DFT results

formula & case & theory & remark & In 1s binding energy shift without final-state effects, relative to the In average in the defect-free film [eV] & defect-induced initial-state shift in the In 1s binding energy of the same atom [eV] \\
\hline
amorphous InGaZnO4 of low density (5.24 g/cm³) & In atom (with a share of the trapped electrons; neighbours O at 2.08, 2.20, 2.25 and 2.32 Å; nearest metal In at 2.74 Å; 4.47 Å from the defect) at interstitial H (charge -1; as a hydroxyl; nearest metals Zn at 2.5 Å, In at 2.7 Å, In at 2.7 Å, Zn at 3.1 Å and In at 3.3 Å) & DFT (r2SCAN) & not checked against measurements; a learned potential made the glass; it may ionize in a larger cell; metals trap two of the electrons, and in HSE06 such forms are almost never as stable as charge +1; includes a lasting rearrangement of the glass; without the cell's charged background, about 0.2 eV higher per unit of positive charge; with the core hole its sign may differ & -0.18 & 0.16 \\
amorphous InGaZnO_x (In/Ga/Zn molar ratio 2/1/1) & In atom (bonded to 6 O; 3.64 Å from the defect) at an O vacancy holding one H (charge -1; as H on metal; the missing O was bonded to 1 In and 2 Ga; nearest metals Ga at 1.8 Å, In at 2.1 Å, Ga at 2.7 Å, In at 3.2 Å and Zn at 3.3 Å) & DFT (r2SCAN) & not checked against measurements; a learned potential made the glass; it may ionize in a larger cell; metals trap two of the electrons, and in HSE06 such forms are almost never as stable as charge +1; includes a lasting rearrangement of the glass; without the cell's charged background, about 0.2 eV higher per unit of positive charge; with the core hole its sign may differ & -0.31 & -0.20 \\